First-principles data

Calculations on the Al-Hf-Zn compound AlHfZn4 (P6/mmm) with PET-OMAD-S (machine-learned potential) yield a second-order elastic constant C44 of 5.65 GPa and a polycrystalline Poisson's ratio ν (Hill average) of 0.392. Calculations on CsCa4P2As (P4/mmm) with PBEsol yield a second-order elastic constant C44 of -1.84 GPa.